Calculated properties

[rev-vdW-DF2] the reaction HN(CH3)2* → CH3NHCH2* + H* on Ru(0001) (remark: this method missed its lab check): intrinsic activation energy of the surface step, from the adsorbed reactant = 0.64 eV, TS energy vs. gas-phase reactant = -0.78 eV